Simulation summary

formula, space group, case, theory, remark, result
Dy2 O3, Ia-3, "Pd on the Dy site, Wyckoff 8a site, 6-fold coordinated by O, mean neighbour distance 2.28 Å", DD-RSH-CAM, less sure for a partly filled d or f shell; the carriers may be the host's own; a charge may not be stable; the host's gap may be too wide, (3+/+) level relative to the valence band maximum 1.12 eV; (3+/+) level's depth below the conduction band minimum 5.60 eV
ordered AlSb0.75As0.25, No. 215, "Pt_{i}, ordered alloy", hybrid DFT (HSE06), "a lower state may be missing; spin-orbit coupling matters here, and is left out; less sure for a partly filled d or f shell; a charge may not be stable; this method missed its lab check", (+/0) level relative to the valence band maximum 0.09 eV; (+/0) level's depth below the conduction band minimum 1.33 eV
quartz-type GeO2, -, "v_{Ge}, M_tot = 1 μ_B at q = -1, M_tot = 0 μ_B at q = -2, metastable state at q = -1", DFT (r2SCAN), one charge is never the lowest (negative U); this method missed its lab check, (-/2-) level relative to the valence band maximum 2.39 eV; (-/2-) level's depth below the conduction band minimum 1.83 eV
baddeleyite-type HfO2, -, "Ba_{Hf}-v_{O} complex, O site type: 3 × Hf at mean 2.08 Å, spin polarization 0 μB at q = 0 and 1 μB at q = -1", DFT (r2SCAN), this method missed its lab check, (0/-) level relative to the valence band maximum 3.90 eV; (0/-) level's depth below the conduction band minimum 0.68 eV
vanadium on Mo's site in free-standing monolayer MoS2 (2H) under 2% biaxial compression, -, -, dielectric-dependent range-separated hybrid r²SCAN, a charge is only barely stable; such values missed their lab check, "(+/0) level relative to the valence band maximum 0.13 eV; (+/0) level's depth below the conduction band minimum 2.89 eV; Fermi-level position of the +1/0 charge-state transition, with the vacuum level as zero -6.45 eV"
4H-SiC, -, "S_{C}-C_{i} complex, C(h) site, total magnetization 0 μ_B (q = +2) and 1 μ_B (q = +1)", hybrid DFT (HSE06), it has rearranged away from the named sites; the pair isn't bound at some charges, (2+/+) level relative to the valence band maximum 1.26 eV; (2+/+) level's depth below the conduction band minimum 1.88 eV
beta-Si3N4, No. 176, "C_{Si}-v_{N} complex, 3-fold Si-coordinated N site, mean distance 1.74 Å, total magnetic moment 0 μB for q = -1 and 1 μB for q = -2, metastable configuration for q = -2", DFT (r2SCAN), this method missed its lab check, (-/2-) level relative to the valence band maximum 4.72 eV; (-/2-) level's depth below the conduction band minimum 0.27 eV
MgAl2O4 spinel, No. 227, Ag_{i}, DD-RSH-CAM, a lower state may be missing; less sure for a partly filled d or f shell; an unsure finite-size correction; the carriers may be the host's own; a charge may not be stable; the host's gap may be too wide; this method missed its lab check, (5+/3+) level relative to the valence band maximum 0.68 eV; (5+/3+) level's depth below the conduction band minimum 8.55 eV
Si2CN4, No. 41, Re_{C}, DD-RSH-CAM, "spin-orbit coupling matters here, and is left out; less sure for a partly filled d or f shell", (2+/+) level relative to the valence band maximum 1.52 eV; (2+/+) level's depth below the conduction band minimum 5.94 eV; (+/-) level relative to the valence band maximum 3.37 eV; (+/-) level's depth below the conduction band minimum 4.09 eV
InAl3As4, P-43m, "Cd on In's site, an ordered alloy", DD-RSH-CAM, may be too deep; this method missed its lab check, (0/-) level relative to the valence band maximum 0.37 eV; (0/-) level's depth below the conduction band minimum 1.89 eV
rhombohedral LaAlO3, R-3c, "vacancy of O, net spin 0 μB at charge +2 and 1 μB at charge +1", HISS, this method missed its lab check, (2+/+) level relative to the valence band maximum 4.16 eV; (2+/+) level's depth below the conduction band minimum 2.00 eV
alpha-Al2O3, No. 167, "Ga_{Al}-Hf_{Al} complex, lowest-energy configuration for each charge state", hybrid DFT (HSE06), not checked against measurements, (+/-) level relative to the valence band maximum 6.22 eV; pressure derivative of the (+1/-1) level position above the valence-band maximum 27 meV/GPa; d[E_C − ε(+1/-1)]/dP 25 meV/GPa